[r2SCAN-D4//PBE0-D3(BJ)] gas-phase reaction Zr(iBu)Cl3 → ZrHCl3 + Me2C=CH2 (remark: not checked against measurements; the saddle lies below the separated products): enthalpy of activation at 298 K (one step) = 93.7 kJ mol⁻¹
[RPBE//rev-vdW-DF2] reaction Al(C2H5)3I* + TaI4* → Al(C2H5)2I* + Ta(C2H5)I4* on the Al-terminated Al3Ta(110) surface: ETS − EIS, with the reactants adsorbed separately as the initial state = 1.91 eV